Calculated properties

formula; space group; system; method; remark; computed band-gap energy [eV]; observed
S2Ti; I-42d; (110) surface, 7.6 Å thick; DFT-HSE06; doubtful: the cells may differ in a second way, such as a distortion that only some of them made, so their differences needn't come from the stated change; 1.85; bulk S2Ti (C6 (CdI2 type), P-3m1): optical gap = 0.7 eV (298 K, near-stoichiometric, slightly Ti-rich)
BiF4Na; R-3m; -; PBE0@PBE; -; 6.74; -
C2CsKPt; P3m1; -; DFT-PBEsol; -; 1.13; -
In; -; (001) surface slab, thickness ~12 Å, Mg replacing the outermost In atoms; DFT-PBE; -; 0.00; -
zincblende CdS; -; (110) surface, 6.2 Å thick; SCAN; -; 2.11; bulk CdS (sphalerite, F-43m): band gap = 2.42 eV (298 K)
Si2Ti; -; (001) surface slab, thickness ~8 Å, Hf replacing the outermost Ti atoms; PBE+SOC; -; 0.00; -
Ge2HfO8Zr; I-4; -; DFT-HSE06; -; 5.64; -
diamond cubic Si; Fd-3m; (111) surface, 6.3 Å film, hydrogen-capped; DFT-PBEsol; -; 1.30; bulk Si (cubic, Fd-3m): band gap = 1.12 eV (298 K)